First-principles data

At the r2SCAN+D3(BJ)-ATM level, Sb at the Si position in hexagonal tungsten silicide (1 in every 18 substituted) shows a substitution energy of 3.6 eV.
According to LAK, a neutral missing Se atom (next to 1 Cd and 3 Mg) in Mg2Cd5Se2Te5 [No. 8] (relative to the pure elements, supercell of 42 atoms) (remark: doubtful: it includes the strain energy of another functional's geometry) has a formation energy of 3.7 eV.
According to HSE06, Al2PSb [No. 8] has a theoretical widest gap near the Fermi level of 1.429 eV and a theoretical gap between filled and empty levels of 1.429 eV.
According to PBEsol, TiGeN2O (0 1 0) [No. 9] (6.0-Å-thick slab) has an electron affinity of 3.4 eV.
According to r2SCAN+D3(BJ), Zr2TiN [No. 194] has a formation energy of -1.0 eV/atom.
At the r2SCAN+rVV10 level, Fe3Pt4Ni2 (1 0 0) [No. 12] (3.9-Å-thick slab) (remark: doubtful: the result may have an error that comes from the set-up or the analysis) shows a largest spin moment on one atom of 3.374 μB.
At the BLYP level, S substituting for As in chalcopyrite ZnSnAs2 [I-42d] (1 in 16) (remark: doubtful: it includes the strain energy of another functional's geometry) shows a substitution energy of -0.4 eV.
At the OFR2 level, Sc2ZnAl [No. 123] shows a density of states within about 0.4 eV of the Fermi level of 0.605 states/eV per atom.
According to PBEsol, Pb4SnS2Se3 [No. 8] (remark: doubtful: it relaxed to a cell whose proportions differ from the given one's by over 8%) has a volume of 27 Å³/atom.
At the vdW-DF-C09 level, VSnS2Se2 [No. 10] shows a theoretical band gap of 0.0 eV.
According to r2SCAN, a (10-11) surface slab of VSn (ca. 8 Å thick, outermost tin exchanged for lead) (remark: doubtful) has a net magnetic moment of 0.1 μB/atom.
According to HSE06, Al at the Zn position (next to 3 S and 1 Te) in Zn3S2Te [No. 160] (1 in every 12 substituted) (remark: doubtful: the run may have ended in a false, metastable or unconverged electronic or spin state) has a theoretical widest gap near the Fermi level of 1.094 eV.
When undoped LaTaN2O (perovskite) is measured, the optical gap is 2.0 eV (powder, from absorption onset wavelength, diffuse reflectance). According to HSE06, C at the N position (4-fold site) in LaTaN2O [No. 42] (1 in every 12 substituted) has a theoretical widest gap near the Fermi level of 0.472 eV and a theoretical gap between filled and empty levels of 0.000 eV.
According to PBEsol, C at the N position in In4NAs3 [No. 115] (1 in every 4 substituted) has a substitution energy of 2.1 eV.
At the r2SCAN level, PdPtNi3GeSi3 [No. 6] shows a formation energy of -0.4 eV/atom.
At the PBEsol level, MgLaPd2Ge2 [No. 164] shows a density of states within about 0.2 eV of the Fermi level of 0.542 states/eV per atom, a shear modulus (Hill average) of 42.78 GPa, a Young's modulus (Hill average) of 112.6 GPa, an elastic constant C11 of 186.6 GPa, an elastic constant C12 of 82.74 GPa and an elastic constant C13 of 63.90 GPa.
According to rev-vdW-DF2, LiBa2AgP2 (11-20) [No. 187] (8.9-Å-thick slab) has an ionization energy of 3.3 eV.
According to LC-ωPBE, In2Al3BAs6 [Cm] has a theoretical widest gap near the Fermi level of 5.288 eV and a theoretical gap between filled and empty levels of 5.288 eV.
According to SevenNet-0 (machine-learned potential), Zr3Pd4Sb2As2 [I-42m] has a volume of 21 Å³/atom.
According to HSE06, SrLaCo (1 0 0) [No. 63] (5.9-Å-thick slab) (remark: doubtful: a label or description may not fit the structure that was computed) has a work function of 2.6 eV.
According to PBEsol, the (010) surface of La3NTeSe [P21/m] (4.2 Å film) has a theoretical band gap of 0.0 eV.
According to LDA, InGa5Se5S [No. 8] (remark: doubtful: it includes the strain energy of another functional's geometry) has a formation energy of -0.6 eV/atom.
According to HSE06, a neutral Ru antisite on the In site in RuIn2BiO8 [No. 65] (supercell size: 24 atoms) has a density of states within about 0.4 eV of the Fermi level of 0.025 states/eV per atom and a spin polarisation near the Fermi level of -77.20 %.
At the SevenNet-l3i5 (machine-learned potential) level, a neutral N vacancy (site 3 of 4) in Zr7TiN8 [P4/mmm] (32-atom cell, from the pure elements) shows a formation energy of 2.8 eV.
At the r2SCAN+D3(BJ)-ATM level, Ba3LaO4 (0 1 0) [No. 12] (5.7-Å-thick slab) shows a theoretical band gap of 0.0 eV.
At the r2SCAN level, O at the N position (site 3 of 4) in Hf3Ti5N8 [No. 166] (O doping level: 12.5%) shows a lattice constant a of 3.074 Å, a lattice constant c of 60.60 Å, a mean distance from the doped site to its 6 nearest neighbours of 2.268 Å and a change in volume per atom of 0.298 %.
At the r2SCAN level, Pb5SnTe6 [C2/m] (remark: doubtful) shows a mean electron effective mass of 0.15 m_e.
According to r2SCAN+SOC, Ga at the Pb position in PbHgSSe [No. 156] (1 in every 9 substituted) (remark: doubtful: it includes the strain energy of another functional's geometry) has a substitution energy of 0.5 eV.
At the HSE06 level, RhCo3Ni2Al6 [No. 12] shows a theoretical band gap of 0.0 eV.
At the HSE06 level, Sr2SnS3 (0 0 1) [No. 15] (7.9-Å-thick slab) shows a surface energy of 0.4 J/m2.
According to r2SCAN, a neutral Pd antisite on the vanadium site in VPd4Cu3 [No. 51] (supercell size: 32 atoms) has a density of states within about 0.4 eV of the Fermi level of 0.578 states/eV per atom, a spin polarisation near the Fermi level of 32.26 %, a net spin moment of the cell of 5.39 μB and a largest spin moment on one atom of 1.608 μB.
At the PBEsol level, TlFeSe2 (1 0 0) [No. 12] (10.3-Å-thick slab) (remark: not the ground state; doubtful) shows a density of states within about 0.2 eV of the Fermi level of 0.694 states/eV per atom.